DFT results

A surface In atom (bonded to 2 P, and to F and N of the adsorbate; 0.5 Å below the adsorbate-free surface's top heavy atom) beside reacted NF3 (split into N (on In and P), 2 × F (on P) and F (on In)) on pristine InP (110) facet (adsorption density 0.68 nm⁻²) was studied in PBEsol ΔSCF on r2SCAN+rVV10 geometries (remark: its lab check passed, but had no case like this; other products may be lower), where its core-level In 3d5/2 binding-energy shift (relative to the substrate's own line) equals 0.10 eV.